When an I atom (bonded to Hf, and to 2 Co of the surface; one of 3 alike) of intact adsorbed HfI4 on uncovered (0001) face of cobalt (at a coverage of 1.19/nm²) is calculated with r2SCAN+rVV10, the bonded I–Hf distance is 2.94 Å, the length of the shortest bond from iodine to surface cobalt is 2.79 Å, the largest I(adsorbate)–Co(surface) bond distance is 2.80 Å and the height above the topmost non-hydrogen atom of the adsorbate-free surface is 2.6 Å.